InGa₂Al₂Sb₅ (R3m, No. 160), (112̄0) face, 4.4 Å slab by r2SCAN => electron affinity 3.71 eV
ordered Ge₀.₇₅Si₀.₂₅ (R3m, No. 160), (112̄0) face, H-passivated thin film, t = 8.0 Å by PBEsol => E_vac − E_VBM 4.43 eV
ordered Zr₀.₇₅Ti₀.₂₅C (Pm3̄m, No. 221), neutral Ti vacancy defect, cell size N_atoms = 32 by LDA => electronic DOS in a window of about ±0.4 eV centered on the Fermi energy 0.291 states/eV per atom
titanium (Fm3̄m, No. 225), neutral vacancy, 27-atom cell, chemical potentials of the pure elements by PBE => defect formation energy 1.95 eV; vs experiment: Ti (P63/mmc): vacancy formation energy = 1.27 eV
HgSe, (110) film, about 9 Å thick, with S for the outermost Se by HSE06 => electron affinity 4.70 eV
CsCl-type MnPd, (110) face, 13.0 Å slab by PBEsol (remark: not the ground state) => surface energy per unit area 1.56 J/m²
bismuth telluroiodide (P3m1, No. 156), isolated sheet, layer count 1 by PBE+D4 (remark: doubtful) => electron affinity 3.91 eV
ZrHfSiO₆ (P2, No. 3) by PBEsol => theoretical band gap Eg 4.82 eV
In₂Ga₂Se₃S, isolated sheet by PBEsol+D3 => average electron effective mass 0.19 mₑ
GaAl3PSb3 (Cm), (010) surface, 10.6 Å film by PW91 => E_vac − E_VBM 4.78 eV
Sn₃MgO₄ (Amm2, No. 38), isolated sheet, 2-layer-thick film by PBE+D3(BJ) => directionally averaged hole effective mass (harmonic mean) 1.090 mₑ
LaCuAl₃ (I4mm, No. 107) by r2SCAN => electronic DOS in a window of about ±0.2 eV centered on the Fermi energy 0.265 states/eV per atom
CdHgSSe (R3m, No. 160), (112̄0) face, 4.3 Å slab by r2SCAN => surface energy per unit area 0.25 J/m²
C54 titanium disilicide (Fddd, No. 70), (110) face, 8.2 Å slab by CHGNet 0.3.0 (machine-learned potential) => surface energy per unit area 1.29 J/m²
NiAuSn8 (C222), (010) surface, 17.1 Å film by r2SCAN => work function 4.16 eV
ordered Hf₀.₅Ti₀.₅Si₂ (F222, No. 22), neutral Si vacancy defect (10-fold site), cell size N_atoms = 36 by r2SCAN => electronic DOS in a window of about ±0.4 eV centered on the Fermi energy 0.383 states/eV per atom
PtSeTe (P3m1, No. 156), neutral antisite Pt on the Se sublattice, cell size N_atoms = 27 by PBE => electronic DOS in a window of about ±0.4 eV centered on the Fermi energy 0.295 states/eV per atom
VMoN₂ (P6₃/mmc, No. 194), (101̄0) face, 9.7 Å slab by r2SCAN (remark: doubtful: it includes the strain energy of another functional's geometry) => surface energy per unit area 2.78 J/m²
Sr2TiSnO6 (Fm-3m) by PBE => E_f -2.67 eV per atom
L12 VIr₃, neutral antisite Ir on the vanadium sublattice, V-rich limit, 32-atom supercell by PBEsol => defect formation energy 3.03 eV
CdI2-type platinum diselenide, isolated sheet, 2-layer-thick film by PBE+D3(BJ) => energy of cleavage 0.71 J/m²
face-centered cubic lithium, (110) face, 9.2 Å slab by PBE => work function 2.41 eV; vs experiment: Li (phase not stated): work function = 2.9 eV (polycrystal, not well substantiated, field emission)
NiCu (P-6m2) by optB88-vdW => mean Fermi velocity ⟨vF⟩ 3.657 10⁵ m/s
ilmenite-type zinc metastannate (R3̄, No. 148), (0001) face, 18.7 Å slab by PBEsol => E_vac − E_VBM 6.94 eV